Computed values

Calculations on NiCp adsorbed on Al/Ni-terminated NiAl(110) precovered with 3.7 I per nm² (surface cell area 1.64 nm²) with rev-vdW-DF2 yield a shortest nickel-nickel bond from adsorbate to surface of 2.41 angstrom, a shortest interfacial Ni–Al bond, adsorbate Ni to surface Al of 2.49 angstrom, a r_max(Ni–C), adsorbate-internal bonds of 2.11 angstrom and a d(C–C) in the adsorbate of 1.43 angstrom.